Calculated properties

CdZnSnO4 (space group Pmma), -3% axial strain in the [001] direction / DFT-r2SCAN / calculated band gap: 1.19 eV